First-principles data

crystal, space group, method, magnetic moment [μ_B/atom]
mercury cadmium selenide HgCdSe2, "C2/c, monoclinic", r2SCAN+rVV10, 0.00
LuS2, P21/c, DFT-PBE, 0.00
ThPdSn, P63mc, DFT-r2SCAN, 0.00
intermetallic KLiMg2Bi2, "P-3m1, trigonal", DFT-r2SCAN, 0.00
potassium manganese chloride KMnCl4, "P2_1/c, monoclinic", r2SCAN+U+rVV10, 0.67
cesium barium bromide Cs2BaBr4, "I-42d, tetragonal", DFT-r2SCAN, 0.00
iron nickel silicide FeNi3Si2, "P-3m1, trigonal", DFT-r2SCAN, 0.00
NaFeAs, P4/nmm, DFT-PBE, 0.00
manganese cobalt boride MnCoB4, "Pmn2_1, orthorhombic", r2SCAN+rVV10, 0.00
intermetallic PdHgSn, "F-43m, cubic", DFT-r2SCAN, 0.00
SrNiSi, P4/nmm, r2SCAN+rVV10, 0.00
vanadium molybdenum silicide VMoSi4, "P4/mmm, tetragonal", DFT-r2SCAN, 0.00
kieserite-type ZnSeO4·H2O, -, DFT-r2SCAN, 0.00
strontium calcium chloride SrCa2Cl6, "C2/c, monoclinic", r2SCAN+rVV10, 0.00
manganese ruthenium rhodium arsenide MnRuRhAs, "P4/nmm, tetragonal", DFT-r2SCAN, 1.24
scheelite LuO4V, -, r2SCAN+rVV10, 0.00
GeH2Si, "P2_13, cubic", DFT-r2SCAN, 0.00
cesium silver chloride CsAgCl3, "I4/mcm, tetragonal", DFT-r2SCAN, 0.00
BP3, R-3m, DFT-r2SCAN, 0.00
CsAgCl2, Cmme, DFT-r2SCAN, 0.00
F2MnO, "I4/mcm, tetragonal", r2SCAN+U, 0.75
CN2O2Y2, "P-3m1, trigonal", r2SCAN+rVV10, 0.00
SrRu6BAs3, P-6m2, DFT-PBE, 0.00
NaTlBaO3, C2/c, r2SCAN+rVV10, 0.00